{"formula": "unmodified RuAl (110) surface", "case": "ordered monolayer of the amine C10H6F17N (R-NH2 → RNH2*, R = 1H,1H,2H,2H-perfluorodecyl), 2.28 molecules/nm², 2 per cell", "xc": "optB88-vdW on rev-vdW-DF2 geometries", "remark": "not checked against measurements; r2SCAN+rVV10's magnetism here may be an artefact", "average reaction energy per adsorbate (uncoated surface and gas as reference, negative = favourable) [eV]": -2.26}
{"formula": "monoclinic zirconium dioxide", "case": "Al-N pair (Al(Zr)–N(O)), charge -1, spin 1/2, on the O site with 3 Zr at a mean 2.09 Å, about C1 symmetry, nucleus: Zr with 6 O at 2.04 to 2.29 Å and 1 N at 2.20 Å, 2.2 Å from the atom with the most spin", "xc": "HSE06", "remark": "this charge is never the stable one", "⁹¹Zr nuclear quadrupole coupling constant (NQCC) [MHz]": -23.3, "asymmetry parameter η": 0.76, "Voronoi spin population of the atom [electrons]": 0.001, "net s-electron spin within the atom's projector augmented-wave sphere [electrons]": -0.003, "d contribution to the site's PAW-sphere spin magnetisation [electrons]": -0.003, "f component of the site's PAW-sphere spin magnetisation [electrons]": 0.001}
{"formula": "amorphous HfO2 with a surface OH density of 6.7 nm⁻²", "case": "C atom (bonded to 3 H and Al) of intact adsorbed AlMeCl2, 0.84 nm⁻² coverage", "xc": "r²SCAN ΔSCF on r²SCAN+rVV10 geometries", "remark": "its lab check passed, but had no case like this; one small patch, and a learned potential made the glass; partly dissociated, with a bond stretched by over 18%", "E_B(C 1s) (adsorbate-free surface E_vac = 0, calibrated to one experimental line) [eV]": 287.51}
{"formula": "gas-phase reaction Si(OCH3)3(CH2CH2CH3) + SiCl(OSiH3)3 → SiCl(OCH3)2(CH2CH2CH3) + Si(OCH3)(OSiH3)3", "case": "second reactant: a molecular model of a chloride; surface modeled: silica", "xc": "r²SCAN-D4//ωB97X-D3(BJ)", "remark": "not checked against measurements", "enthalpy of reaction at 298 K [kJ mol⁻¹]": -16.8}
{"formula": "4H-silicon carbide", "sg": "P6_3mc", "case": "As-H pair (As(Si)–H(i)), cubic-like Si lattice site (k), N↑ − N↓ = 1 at charge +1 and 0 at charge 0 (moments in μB), local-minimum but not lowest-energy structure at charge +1", "xc": "DD-r²SCAN", "remark": "one charge is never the lowest (negative U); such barriers missed their lab check, and real ones can be far lower", "classical e⁻ capture barrier (CCD curve crossing, q_initial = +1) [eV]": 1.83, "Marcus barrier height for electron trapping at the defect with charge +1 [eV]": 1.84, "E_b,p (classical, CC diagram, q = 0 before capture) [eV]": 0.03, "Marcus activation energy for hole capture by the defect in charge state 0 [eV]": 0.01}
{"formula": "aqueous cleavage of the Si-N bond of Si(OSi(OH)3)(OH)2-NHSiH3 (a cluster model of nitride with silica on it) by water (helped by NH3)", "case": "3 additional explicit water molecules, 1 M etchant, associative mechanism", "xc": "B3LYP-D4/C-PCM", "remark": "this method missed its lab check; ωB97M-V's Si-N barriers are far below those from measured etch rates", "Gibbs free energy at 25 °C of the upper point relative to the lower point (points taken from the ωB97M-V barrier) [kJ mol⁻¹]": 55.2}
{"formula": "YF3(010) slab with one more YF3 unit", "case": "reaction Y(CH3)* + F* + Al(CH3)3(g) → Y(CH3)2* + AlF(CH3)2(g) at the added Y atom (originally bonded to 6 F), 1.66 nm² surface cell", "xc": "RPBE//r²SCAN+rVV10", "remark": "not checked against measurements", "energy change on ligand uptake [eV]": 1.12}
{"formula": "reaction HCOOH* → HCO* + OH* on Ru(10-15) precovered with 2.2 tmm per nm²", "case": "1.35 nm² cell, tmm: trimethylenemethane", "xc": "RPBE//rev-vdW-DF2", "remark": "the layer rearranges into a lower form than its reference; an adsorbed state may be short-lived; the layer has a lower arrangement that the search missed; counts from the reactant's rearranged layer; the search may have missed a lower arrangement of the layer", "E_TS − E_IS, with the adsorbed reactant as initial state [eV]": 0.37}
{"formula": "wurtzite aluminum nitride", "case": "Fe at the Al position, charge -1, spin 2, about Cs symmetry, nucleus: N with 3 Al at 1.84 Å and 1 Fe at 2.08 Å, 2.08 Å from the atom with the most spin", "xc": "HSE06", "isotropic hyperfine parameter A_iso of ¹⁴N [MHz]": 2.40, "nitrogen-14 anisotropic hyperfine parameter (A∥ − a)/2 [MHz]": 0.50, "quadrupolar coupling constant C_Q for nitrogen-14 [MHz]": -0.23, "asymmetry parameter η": 0.42, "Voronoi spin population of the atom [electrons]": 0.055, "net s-electron spin within the atom's projector augmented-wave sphere [electrons]": 0.003}
{"formula": "the second intermediate in the aqueous cleavage of the Si-H bond of Si-H at a corner of a ten-atom cage cut from silicon and capped with H, as on a (111) face (a cluster model of silicon) by water (helped by NH3)", "case": "3 further explicit waters, etchant at 1 mol/L, associative path; at this point: with the bond broken and a new group on the center", "xc": "ωB97M-V/SMD//B3LYP-D4", "IAO atomic charge at the Si centre [e]": 0.56, "charge of the departing H atom in the intrinsic atomic orbital basis [e]": -0.49, "bond order (Wiberg) of the new Si–O linkage": 0.78}
{"formula": "amorphous InGaZnO4 surface with 6.9 OH groups per nm²", "case": "band of the O-H stretch of weakly hydrogen-bonded OH bonded to Ga (one mode per cell) at the reacting site after the step O-HfCl3* + H2O → O-HfCl2(OH)* + HCl (earlier: HfCl4 binds at O-H and loses Cl as HCl), cell area 1.2 nm²", "xc": "rev-vdW-DF2", "remark": "such values missed their lab check in r2SCAN+rVV10; one small patch, and a learned potential made the glass; other bonds also changed, which the equation doesn't show; the product may have lower forms", "band position (harmonic approximation) [cm-1]": 3551}
{"formula": "Ta", "sg": "Im-3m", "case": "Cr on Ta's site at the 1/2⟨111⟩ screw dislocation, Burgers vector 1/2⟨111⟩, line along ⟨111⟩, one defect per 8.5 Å of line", "xc": "PBEsol", "remark": "the same calculation in r2SCAN missed its lab check", "dislocation binding energy E_b (E_b > 0 means attraction) [eV]": 0.04}
{"formula": "bare tetragonal SrTiO3(001), SrO-ended", "case": "ordered monolayer of the sulfonic acid C8H18O3S (R-SO3H → RSO3* + H*, R = octyl, H* on a surface anion), 3.3 molecules per nm², 1 per cell", "xc": "r²SCAN+rVV10 on rev-vdW-DF2 geometries", "remark": "this kind of calculation missed its lab check; such changes were mostly too negative", "coating-induced vacuum level shift without band bending [eV]": 1.55}
{"formula": "Si2Cl6* → SiCl2SiCl3* + Cl* on the Si-terminated NiSi2(111) surface with 5.2 CH2CHCH2/nm² preadsorbed", "case": "surface cell area 1.15 nm²", "xc": "RPBE//rev-vdW-DF2", "remark": "the layer has a lower arrangement that the search missed; the surface itself rearranges; the search may have missed a lower arrangement of the layer; the barrier may be too low, as DFT didn't follow the whole path", "apparent activation energy relative to the gas-phase reactant [eV]": 3.69}
{"formula": "bare θ-TaN(0001), ending in Ta", "case": "surface Ta atom (bonded to H and 3 N, and to O of the adsorbate; level with the adsorbate-free surface's top heavy atom) beside reacted acetic acid (split into C2H3O (on Ta), O (on Ta) and H (on Ta)), coverage 1.12 per nm²", "xc": "RPBE ΔSCF on r²SCAN+rVV10 geometries", "remark": "its lab check passed, but had no case like this; the surface is metastable, as it has a lower form; other products may be lower", "binding energy offset of the tantalum 4f7/2 photoemission peak from the substrate's own peak [eV]": -0.30}
{"formula": "the reaction CoH(PF3)* → Co(PF3)* + H* on Co/Si-terminated CoSi2(110)", "xc": "rev-vdW-DF2", "remark": "this method missed its lab check", "E_TS − E_IS, with the adsorbed reactant as initial state [eV]": 0.04}
{"formula": "zircon (ZrSiO4)", "case": "interstitial K, at the lowest point of the migration energy curve", "xc": "r2SCAN", "remark": "not checked against measurements", "relaxation volume in charge state +1 with the Fermi level at the valence band maximum [Å^3]": 15.7, "relaxation volume of the defect with charge +1, electron chemical potential at the CBM [Å^3]": 20.1}
{"formula": "solution equilibrium Br^- + [Bi(H2O)8]^3+ <=> [BiBr(H2O)7]^2+ + H2O with water as the solvent", "xc": "ωB97M-V/SMD//B3LYP-D4 with 12 explicit outer waters plus a DLPNO-CCSD(T) correction found without them", "remark": "the same calculation in ωB97M-V/SMD missed its lab check; the method's mean absolute error on like measurements is 2.3 log units", "log K for binding at 25 °C": 2.0}
{"formula": "Pca2₁ ZrO2 with an uncompensated oxygen-vacancy concentration of 3.12% of the O sublattice", "case": "(001)-oriented film under -2% in-plane biaxial strain, Zr32O62 cell, homogeneous polarization reversal in which the polar layers become spacers and the spacers become polar", "xc": "r2SCAN", "remark": "not checked against measurements; an electronic state is unsure", "energy offset of the reversed-polarization state from the starting state, without dopant migration [meV per formula unit]": 9.7, "half of the polarisation reversal 2P_s along the c-axis [μC cm⁻²]": 59.5}
{"formula": "Ta substituting for one Ni atom 4.0 Å beneath the (111) surface of ferromagnetic Ni", "xc": "BEEF-vdW on rescaled rev-vdW-DF2 geometries", "remark": "the same calculation in rev-vdW-DF2 missed its lab check on pure metals", "Ta_Ni defect formation energy (μ_Ta from solid Ta, μ_Ni from ferromagnetic bulk Ni) [eV]": -0.87}
{"formula": "gas-phase abstraction TS connecting the reactants RuCl4 + CH3 to the products RuCl3 + CH3Cl", "case": "on the doublet potential energy surface", "xc": "ωB97X-D3(BJ)", "breaking Ru–Cl bond length [angstrom]": 2.35, "MBO(Ru–Cl) for the breaking bond": 0.81, "distance between the C and Cl atoms of the bond being made [angstrom]": 2.22, "forming-bond C-Cl Mayer BO": 0.37}
{"formula": "amorphous In-Ga-Zn oxide (In:Ga:Zn = 2:1:3)", "case": "O atom (bonded to 1 Ga and 2 Zn at 1.79 to 1.96 Å), defect-free, quenched sample 7", "xc": "HSE06 on r²SCAN geometries", "remark": "such values missed their lab check; a learned potential made the glass", "¹⁷O quadrupole coupling C_Q (eQV_zz/h) [MHz]": 4.81}
{"formula": "CH3CH(CH3)NCHCH3(ads) on the mixed Ni–Si termination of NiSi(010) (unit cell edges b < a < c)", "xc": "optB88-vdW//rev-vdW-DF2", "remark": "the same calculation in rev-vdW-DF2 missed its lab check", "chemisorption or physisorption energy (negative if bound) [eV]": -2.23, "formation energy relative to CH4(g), NH3(g) and H2(g) [eV]": 2.24}
{"formula": "Ga7AlAs8", "sg": "F-43m", "case": "Re on Al's site, an ordered alloy", "xc": "HSE06", "E_ZPL (electron capture, initial charge +1) [eV]": 1.18, "lattice reorganization energy λ (e⁻ capture, initial q = +1) [eV]": 0.07, "free-to-bound emission peak (radiative electron capture, initial q = +1) [eV]": 1.11, "emission linewidth at 300 K for electron capture by the +1 charge state [eV]": 0.14}